Computed values

Task: estimate the Hartree-Fock result for Ca2CrMoO8 (I-4m2) (remark: doubtful: it includes the strain energy of another functional's geometry).
Answer: energy relative to the composition-weighted average of CaCrO4 and CaMoO4 in their I41/amd forms -0.642 meV per atom